HSE06 run on silicon, Pd_Si center, charge +1, spin 1/2, about C3v symmetry, nucleus: Si with 3 Si at 2.34 to 2.38 Å and 1 Pd at 2.38 Å, 3.99 Å from the atom with the most spin, mean of 3 alike (remark: rough, as it's sensitive to the k-mesh; the isotropic part lacks core polarization) finished: isotropic ²⁹Si hyperfine parameter A_iso = -8.52 MHz, A_dip(²⁹Si) (A∥ = A_iso + 2A_dip) = -3.94 MHz